Calculations on W₃Ge₄Si₂ in C222 with PBEsol (remark: without LO-TO splitting) yield a highest zone-center phonon frequency of 377 cm-1. With MACE-MPA-0 (machine-learned potential), we obtain for In₃Ga₂As₄Sb in R3m ((0001)-plane biaxial strain: -1%) (remark: without LO-TO splitting) a highest zone-center phonon frequency of 239 cm-1.